Computed values

the aqueous equilibrium [SnF4(H2O)2] + F⁻ ⇌ [SnF5(H2O)]⁻ + H2O was studied in ωB97M-V/SMD//B3LYP-D4 with no outer waters (remark: this method missed its lab check; the method's mean absolute error on like measurements is 8.1 log units), where its binding constant expressed as log10 K at 25 °C equals 20.8 and its ΔG°_rxn(25 °C) equals -119.0 kJ/mol.
Within ωB97M-V/SMD//B3LYP-D4 with no outer waters, the complex formation equilibrium C2H3N3 + [Pb(H2O)6]²⁺ ⇌ [Pb(C2H3N3)(H2O)5]²⁺ + H2O in aqueous medium (ligand, in any protonation state: 1,2,4-triazole) (remark: this method missed its lab check; the method's mean absolute error on like measurements is 8.1 log units) is found to have a binding constant expressed as log10 K at 25 °C of -1.2 and a ΔG°_rxn(25 °C) of 7.0 kJ/mol.
Within r2SCAN-D4/SMD//B3LYP-D4 with 12 explicit outer waters, the complexation reaction [Sc(H2O)7]³⁺ + C3H2O4²⁻ = [Sc(C3H2O4)(H2O)4]⁺ + 3 H2O in water (ligand, in any protonation state: malonate) (remark: the same calculation in ωB97M-V/SMD missed its lab check; the method's mean absolute error on like measurements is 1.9 log units) is found to have a binding constant expressed as log10 K at 25 °C of 13.3.
the aqueous equilibrium [Fe(NH3)3(H2O)3]²⁺ + NH3 ⇌ [Fe(NH3)4(H2O)2]²⁺ + H2O was studied in ωB97M-V/C-PCM//B3LYP-D4 with no outer waters (remark: the same calculation in ωB97M-V/SMD missed its lab check; a species may have a lower form), where its binding constant expressed as log10 K at 25 °C equals 2.7.